Relaxed structures from a DFT study of a free-standing (110) film of 8 cation layers cut from monoclinic (P21/c) ZrO2; with 1 × (3 O replaced by 2 N) on each face per 39 Å² cell

They can include metastable forms, forms that only their symmetry keeps from distorting, and reference structures, such as a clean host or a free molecule. Many lattices were held, and may come from another functional. Learned potentials proposed many of the starting structures, and made any amorphous part.

A film (4 N, 26 O and 16 Zr atoms), relaxed in r2SCAN+rVV10:
46
Lattice="5.2913 0 0 -0.8144 7.2829 0 0 0 27.2" pbc="T T F"
O 0.773 2.054 7.008
O 3.487 2.103 7.04
N -0.434 5.826 7.309
Zr 4.799 3.722 7.43
Zr 4.881 0.456 7.542
O 1.193 4.042 8.533
Zr 2.124 2.165 8.647
O 3.326 0.237 8.967
O 3.813 3.495 9.132
Zr 0.973 6.029 9.082
N 0.699 0.572 9.218
O -0.266 5.517 10.691
O 2.377 5.594 10.694
O 2.031 2.598 10.79
Zr 4.612 0.028 10.872
Zr 3.707 3.844 11.164
O 4.603 2.008 11.411
O 1.054 0.265 12.141
Zr 1.152 5.745 12.476
Zr 1.096 2.277 12.583
O 2.918 6.947 12.736
O -0.143 4.056 12.831
O 2.498 4.007 12.926
O 2.389 1.833 14.274
O 5.031 1.784 14.369
O 1.156 6.175 14.464
Zr 3.792 3.563 14.618
Zr 3.737 0.094 14.724
O 3.834 5.575 15.059
O 0.284 3.832 15.79
Zr 1.181 1.997 16.036
Zr 0.277 5.812 16.328
O 2.857 3.243 16.41
O 2.512 0.246 16.505
O 5.155 0.323 16.509
N 4.189 5.268 17.982
O 1.076 2.344 18.068
Zr 3.101 7.094 18.118
O 1.562 5.603 18.232
Zr 2.765 3.675 18.553
O 3.696 1.798 18.666
Zr 0.008 5.383 19.657
Zr 0.09 2.117 19.77
N 0.031 0.013 19.892
O 1.402 3.736 20.16
O 4.116 3.786 20.192

A film (4 N, 26 O and 16 Zr atoms), relaxed in r2SCAN+rVV10:
46
Lattice="5.2913 0 0 -0.8144 7.2829 0 0 0 27.3" pbc="T T F"
O 0.503 2.065 7.039
O 4.112 5.808 7.023
O 3.269 2.061 7.139
Zr 4.559 3.818 7.415
Zr 4.654 0.469 7.582
N 1.035 4.249 8.325
Zr 1.889 2.293 8.658
O 3.298 0.303 9.163
N 0.644 0.461 9.167
O 3.683 3.546 9.176
Zr 1.055 6.002 9.307
O 1.914 2.686 10.835
O -0.284 5.495 10.823
O 2.381 5.598 10.818
Zr 4.614 0.04 10.922
Zr 3.682 3.819 11.219
O 4.559 1.998 11.492
O 1.105 0.289 12.153
Zr 1.133 5.743 12.599
Zr 1.088 2.284 12.665
O 2.946 6.919 12.835
O -0.156 4.042 12.932
O 2.49 3.999 13.004
O 2.395 1.831 14.35
O 5.039 1.77 14.449
O 1.118 6.212 14.549
Zr 3.795 3.557 14.695
Zr 3.743 0.093 14.803
O 3.807 5.558 15.17
O 0.301 3.832 15.858
Zr 1.188 1.986 16.118
Zr 0.272 5.801 16.428
O 2.872 3.214 16.5
O 2.512 0.237 16.596
O 5.156 0.317 16.597
O 1.065 2.347 18.148
N 4.19 5.257 18.069
Zr 3.1 7.085 18.201
O 1.563 5.589 18.315
Zr 2.767 3.661 18.636
O 3.687 1.781 18.768
Zr 0.011 5.372 19.746
Zr 0.093 2.107 19.856
N 0.042 0.004 19.974
O 1.405 3.724 20.246
O 4.118 3.776 20.277
